First-principles data

crystal; symmetry; functional; remark; E_form [eV/atom]
rhombohedral yttrium scandium indium nitride Y2ScInN4; R3m; DFT-LDA; doubtful: it includes the strain energy of another functional's geometry; -1.6
Sr2SnNbO6; P4/mmm; MACE-MPA-0 (machine-learned potential); -; -2.6
TaGaB4; Pmmm; r2SCAN+SOC; doubtful: it includes the strain energy of another functional's geometry; 0.0
tetragonal Al2BaO12Pb3Ta2; I4mm; DFT (PBEsol); -; -2.5